First-principles data

With r²SCAN on HSE06 geometries, we obtain for the Zn$_{\mathrm{Al}}$–Cu$_{\mathrm{i}}$ center in α-Al$_2$O$_3$ in R$\bar{3}$c (charge +1, spin 1/2, about C1 symmetry, nucleus: O with 3 Al at 1.85 to 2.03 Å, 1 Cu at 1.96 Å and 1 Zn at 2.13 Å, 1.96 Å from the atom with the most spin) an integrated spin magnetization in the atom's Voronoi volume of 0.087 electrons. With PBEsol, we obtain for the (3 3 $\bar{2}$) facet of MoSi$_2$ (C11b structure, unreconstructed, vicinal to (110), lowest-energy step termination in PBEsol at midway chemical potentials, least-coordinated atom Si with 5 neighbours, 1 extra Si atom per period beyond the crystal and terraces) (remark: not checked against measurements) a WF of 4.32 eV. With a collision-limit estimate on PBE0-D3(BJ), we obtain for the gas-phase reaction VCl3(NMe2) → VCl3 + NMe2 (remark: not checked against measurements) a log10 of the upper limit to the high-pressure-limit rate constant (s⁻¹) at 400 °C of -0.4. Calculations on an H atom (neighbours In at 1.73 Å (which has 5 O), In at 2.03 Å (5 O), Ga at 2.16 Å (5 O); nearest O at 2.41 and 2.46 Å) at an O vacancy with one H 4.2 Å away (charge 0; as H on metal; the missing O was bonded to 2 In and 1 Ga; the metals nearest to the vacant site are Ga at 1.9 Å, Zn at 1.9 Å, Zn at 2.3 Å, In at 3.1 Å and Ga at 3.8 Å) in amorphous In-Ga-Zn oxide (In:Ga:Zn = 1:3:2) with HSE06 on r²SCAN geometries (remark: not checked against measurements; a learned potential made the glass; this form is never the stable one in HSE06) yield an A$_{iso}$(¹H) of 5.0 MHz, a smallest-magnitude principal value of the ¹H hyperfine tensor of 4.2 MHz, a second-strongest principal hyperfine coupling to the hydrogen-1 nucleus of 4.3 MHz and a principal value of A(¹H) with the largest magnitude of 6.7 MHz. With r²SCAN+rVV10, we obtain for α-quartz SiO2(10-10) with 7.6 vicinal silanols per nm², after replacing 7.6 OH per nm² by Cl (1.31 nm² cell) a highest occupied energy level in the top half of the slab with respect to vacuum of -8.25 eV and a lowest unoccupied eigenvalue of the upper half of the slab, aligned to the vacuum level of -1.43 eV. With HSE06, we obtain for a Si atom (bonded to 3 O at 1.62 to 1.67 Å and 1 Si at 2.51 Å; 1.4 Å from the defect's centre; 2.4 Å into the amorphous SiO2 from the Si/SiO2 interface at the channel's upper face) at an O vacancy (charge 0; 2.2 Å into the amorphous SiO2 from the Si/SiO2 interface at the channel's upper face) in a stack of ZrO2/SiO2 on Si(001) (remark: one small model of the interface) an IAO partial charge on Si in the ground state of 1.38 e. With r²SCAN molecular dynamics, we obtain for the Al PKA in AlSb in F$\bar{4}$3m (7.57 eV PKA bonded to 4 Sb, 144-atom supercell, 0 K, recoil along [0.34 0.92 -1], 49° from the direction to a bonded neighbor, impact parameter 1.1 Å relative to the Al atom 4.2 Å ahead, single trajectory) a kinetic energy of the primary knock-on atom at 35.84 fs of 4.03 eV, a kinetic energy of the primary knock-on atom at 54.35 fs of 2.40 eV, a kinetic energy of the primary knock-on atom at 83.2 fs of 0.56 eV, a kinetic energy of the primary knock-on atom at 122.16 fs of 0.12 eV, a kinetic energy of the primary knock-on atom at 180.6 fs of 0.22 eV and a kinetic energy of the primary knock-on atom at 273.12 fs of 0.09 eV. With PBEsol, we obtain for wurtzite-type Al$_{0.67}$Sc$_{0.33}$N doped with hafnium on 8.33% of the cation sites and carbon on 8.33% of the anion sites (zero stress, one Al$_{28}$Sc$_{16}$Hf$_4$C$_4$N$_{44}$ special quasirandom structure (SQS)) a longitudinal acoustic velocity along c (open circuit) of 7.38 km/s. With r²SCAN+rVV10, we obtain for the reaction Ga-O + H2O → Ga-OH + H-O of one molecule with one Ga-O bond in InGaZnO$_4$ with an amorphous structure (at a 1.84 Å scissile bond chosen as representative, where the attacked gallium has 4 O ligands and the leaving oxygen binds 2 Ga and 1 Zn at 118° and 122° to the bond) (remark: barely checked against measurements; a learned potential made the glass; other bonds change too; probably about 0.2 eV too low, to judge by coupled cluster on molecules; the search is unsure in glasses with a metal; includes the molecule's move from another atom, where it may react more easily; the attacked bond doesn't fully break) a ΔE‡ relative to the molecule's lowest minimum beside the bond of 0.20 eV. With r²SCAN, we obtain for interstitial hydrogen close to the interface between Si$_3$N$_4$ and GaN(1$\bar{1}$00) (0.0 Å into GaN off interface 2, relaxed to 1 N bond(s) at charge +1 and to 1 Si bond(s) at charge -1) (remark: one site in one model; shallow levels aren't counted; its depth differs with its charge) a stable charge state for E$_F$ from E$_V$ to E$_C$ in GaN of 1 e. Calculations on a C atom (bonded to H and 2 C) of intact adsorbed hexafluoroacetylacetone (enol) on clean monoclinic HfO$_2$(001) slab (θ = 0.95 nm⁻²) with HSE06 ΔSCF on r²SCAN+rVV10 geometries (remark: not checked against measurements; the surface is metastable, as it has a lower form; at best metastable, as a reacted form is lower; a bond of the surface opens) yield a C 1s binding energy shift vs. C bound to H and 2 C in gaseous hexafluoroacetylacetone of -1.35 eV. With RPBE//rev-vdW-DF2, we obtain for the reaction Al(C2H5)3* → Al(C2H5)2* + C2H5* on Al-terminated θ-CuAl2(001) precovered with 3.3 (Cp) per nm² (lateral cell area: 1.83 nm²) (remark: the surface itself rearranges; the layer rearranges into a higher form than its reference, and a lower one may exist; the search may have missed a lower arrangement of the layer; the barrier may be far too high, as the top wasn't joined to the reactant; getting through the layer probably has a higher barrier; no saddle, as the path falls straight to the products) an apparent activation energy along the proposed path, relative to the reactant in the gas phase of 2.71 eV. Calculations on the reaction Si-C + H2S → Si-SH + H-C of one molecule with one Si-C bond in amorphous silicon oxycarbide with 9% C and no H (modelled as Si42C10O64) (at one 1.93 Å bond picked as typical, with the attacked Si bonded to 2 O and 2 C, and the leaving C to 4 Si at angles of 108°, 111° and 127° to the bond) with r²SCAN+rVV10 (remark: the glass is a bond-switching model; rough, as the saddle's unstable mode wasn't resolved) yield a ZPE correction to the TS energy (relative to the gas-phase molecule and the empty glass) of 0.15 eV. Calculations on wurtzite Al0.75Sc0.25N with Si on 4.17% of the cation sites and C on 4.17% of the anion sites (stress-free, one quasi-random Al34Sc12Si2C2N46 cell, lowest unconstrained path found for polarization reversal in 48 formula units) with LDA (remark: not checked against measurements) yield an activation barrier for ferroelectric switching of 85.0 meV per formula unit. Calculations on La-substituted polar orthorhombic ZrO$_2$ with La on 6.25% of cation sites and 1.56% of the O sites vacant to compensate it (epitaxially strained to the (111) plane of the polar phase at -2% biaxial strain, in its own lowest-energy orientation, single Zr$_{30}$La$_2$O$_{63}$ SQS) with HSE06 on r²SCAN+rVV10 geometries (remark: not checked against measurements) yield a theoretical VBM–CBM gap (counting any defect levels) of 5.08 eV. Calculations on the gas-phase ligand-exchange reaction SiH(OCH$_3$)$_3$ + AlH$_3$ → SiH$_2$(OCH$_3$)$_2$ + AlH$_2$(CH$_3$O) with transition-state theory with Eckart tunneling on PW6B95-D3(BJ)//ωB97X-D3(BJ) (remark: not checked against measurements; overstated, as the saddle lies below the reactants) yield a log₁₀ of the rate coefficient in cm³ molecule⁻¹ s⁻¹ at 100 °C in the high-pressure limit of -9.4, a log₁₀ of the rate coefficient in cm³ molecule⁻¹ s⁻¹ at 200 °C in the high-pressure limit of -9.8, a log₁₀ of the rate coefficient in cm³ molecule⁻¹ s⁻¹ at 300 °C in the high-pressure limit of -10.4 and a log₁₀ of the rate coefficient in cm³ molecule⁻¹ s⁻¹ at 400 °C in the high-pressure limit of -10.9.